## MoRh4Pt4 in I4/mmm, No. 139, (100)-oriented surface, slab thickness = 4.1 Å
r²SCAN results
WF: 5.3 eV

## thortveitite-type Y2Si2O7, Pt_Si defect, substituted fraction x = 1/6
HSE results
computed widest band gap in the vicinity of the Fermi level: 2.669 eV
computed E_gap (HOMO-LUMO): 2.669 eV

## Ba2ZrTiO6 in Fm-3m, Sc substituting for Zr, 1 in 4
MACE-MPA-0 (machine-learned potential) results
ΔE_sub: 1.2 eV

## MgAu2Ga in P63/mmc
MGGAC results
DOS within ~0.2 eV of EF: 0.215 states/eV per atom

## Be2Re, (10-10) film, slab thickness of about 11 Å
GGA-PBEsol results
cell length a: 4.345 angstrom
b-axis lattice constant: 7.091 angstrom
average distance from each atom to its closest neighbor: 2.252 angstrom
separation of the outermost nuclei along the surface normal: 10.17 angstrom

## CrRu6Pd2 in Immm
MACE-MPA-0 (machine-learned potential) results
heat of formation: 0.1 eV per atom

## ScCo4Sn2Ge4 in I-42m
PET-OMat-S (machine-learned potential) results
bulk modulus: 122 GPa

## CsRb2Au3SbAs in Cm, No. 8
HSE results
E_onset (α = 10 μm⁻¹): 2.282 eV
reflectance R at λ = 589 nm: 34.34 %
refractive index at 589 nm: 3.812
extinction coefficient at 589 nm: 0.258
refractive index at 193 nm: 1.280
extinction coefficient at 193 nm: 1.306

## La2SnO, (001) film, film thickness ~9 Å, plane indexed on the ordered lattice, Lu replacing the outermost La atoms
optB88-vdW results
WF: 3.7 eV

## Hf2Ti2BiSb in I4mm, No. 107, (100)-oriented surface, slab thickness = 7.9 Å
vdW-DF3-opt1 results
remark: doubtful: it includes the strain energy of another functional's geometry
E_surf: 1.7 J m⁻²

## WMoRhAl5 in P4/mmm, No. 123, Si_Al defect (next to 6 Al, 2 Mo, 2 Rh and 2 W), substituted fraction x = 1/20
r²SCAN results
cell length a: 3.821 angstrom
length of lattice vector c: 8.089 angstrom
mean dopant-site bond length (CN = 12): 2.752 angstrom
volumetric strain based on volume per atom: -0.295 %

## NiAu2Sn4 in C2/m, No. 12
HSE results
DOS within ~0.2 eV of EF: 0.316 states/eV per atom

## Cu4ZrS4 in I-42m, No. 121, (001)-oriented surface, slab thickness = 5.3 Å
r²SCAN results
valence band maximum below the vacuum level: 5.4 eV

## TiHfCN in P4/mmm, No. 123, (110)-oriented surface, slab thickness = 4.4 Å
r²SCAN results
DOS within ~0.2 eV of EF: 0.310 states/eV per atom

## V9W in P2_1/m, No. 11, (010)-oriented surface, slab thickness = 6.3 Å
r2SCAN+SOC results
computed bandgap: 0.0 eV

## Ag8Ge in C2/m, No. 12
r²SCAN results
computed bandgap: 0.0 eV

## ScNiC2 in P4/nmm, (100) surface, 6.7 Å film
r2SCAN+rVV10 results
WF: 3.9 eV

## GdAl2Si2 in P-3m1, No. 164, Si_Al (q = 0) defect, 30-atom supercell, elemental reference states
GGA-PBEsol results
E_form: 0.6 eV

## Ba2CuGa3Al4 in C222, No. 21, Pb_Ga defect (5-fold site), substituted fraction x = 1/9
HSE results
ΔE_sub: 0.5 eV

## ZnAlAsSe in R3m, No. 160, (11-20)-oriented surface, slab thickness = 8.0 Å
HSE12s results
computed bandgap: 2.6 eV

## Y5Au4Al in P4/mmm, No. 123, (101)-oriented surface, slab thickness = 13.9 Å
r2SCAN+SOC results
DOS within ~0.2 eV of EF: 0.651 states/eV per atom

## Y4RuCu2Zn in R-3m, No. 166, (11-20)-oriented surface, slab thickness = 9.7 Å
HSE results
computed bandgap: 0.0 eV

## Ag2SeO4 in Fddd, Zn substituting for Ag, 1 in 8
r²SCAN results
ΔE_sub: -0.8 eV

## ordered Ba3Mo0.5W0.5O6 in R-3, No. 148
r²SCAN results
heat of formation: -2.9 eV per atom